Computed values

- trigonal Co2Rh [P-3m1]: PET-OMat-S (machine-learned potential) frequency of the lowest Γ-point optical mode (negative values denote imaginary frequencies) 108.7 cm-1
- rhombohedral Al2NP [R3m]: r²SCAN+D3(BJ)-ATM (remark: without LO-TO splitting) maximum zone-center phonon frequency (no LO-TO splitting) 664 cm-1
- hexagonal MoSeTe [P-6m2]: LDA+SOC (remark: doubtful) hole conductivity effective mass (directional harmonic mean) 0.863 mₑ
- GaAlBAs3 [P3m1], -0.8% biaxial strain in the (0001) plane: GW (G0W0@PBE) calculated direct band gap 0.809 eV
- hexagonal VLiNCl [P-6m2]: PET-OMat-S (machine-learned potential) (remark: without LO-TO splitting) maximum zone-center phonon frequency (no LO-TO splitting) 599 cm-1
- rhombohedral AlGaIn2O6 [R3]: DFT (PBE) cell parameter a 5.260 Å, unit-cell edge length c 13.79 Å, D_calc 6.367 g/cm³, mean NN distance 1.974 Å, shortest Ga–neighbor distance in the first coordination shell 1.964 Å, maximum first-shell bond length around gallium 2.135 Å
- cubic Ag2TiLi [Fm-3m]: PET-OMAD-S (machine-learned potential) enthalpy of formation 0.02 eV per atom
- BO2N, 2D sheet, in-plane uniaxial ε = +1%, ⊥ shortest lattice translation: SevenNet-0 (machine-learned potential) (remark: without LO-TO splitting) maximum zone-center phonon frequency (no LO-TO splitting) 1039 cm-1
- orthorhombic ordered Si0.5Ge0.5 [Pmm2], (001)-plane biaxial strain: +1.6%: Tersoff (force field) average volume per atom 21.7 Å³/atom
- Li4OI2, sheet, +2.25% biaxial strain in its plane: HSE06 hybrid DFT electron affinity χ 1.34 eV
- trigonal ordered Ga0.5Al0.5N [P3m1], P3m1 atomic arrangement with 17% mixed pairs: DFT (PBEsol) D_calc 4.736 g/cm³, mean NN distance 1.913 Å, cell parameter a 3.149 Å, unit-cell edge length c 15.28 Å
- trigonal ScLa3O6 [P3m1], cell parameters taken from La3YO6: DFT (PBE) calculated direct band gap 3.380 eV
- tetragonal CrHgSr2S4 [P4/mmm], +1.5% shear deformation between [001] and [100]: DFT (PBE) largest local spin magnetic moment μ_spin 3.663 Bohr magnetons
- orthorhombic CoIrRuW [Pmmm], -1.5% axial strain in the [100] direction: r2SCAN meta-GGA electronic DOS in a window of about ±0.2 eV centered on the Fermi energy 0.479 states/eV per atom, Fermi velocity averaged over the Fermi surface 4.989 10⁵ m/s
- monoclinic Nb2TaTi3C6 [P2/m]: DFT (PBEsol) electronic DOS in a window of about ±0.4 eV centered on the Fermi energy 0.296 states/eV per atom
- SnPbO2, 2D sheet, uniaxial ε = +0.75% along the shortest lattice translation: r2SCAN meta-GGA (remark: doubtful) ionization potential (IP) 6.05 eV